Computed values

We ran PET-OMat-S (machine-learned potential) on rhombohedral Zn4In4PO9 in R3m, #160 (middle pair) and found that its pair interaction energy (negative = attractive) is 2.144 eV. When substitutional Zr on the Ta site (12-fold site) in tetragonal Ta3B2 in P4/mbm, #127 (1/24 substitution) is calculated with r2SCAN+SOC, the energy of substitution is 1.1 eV.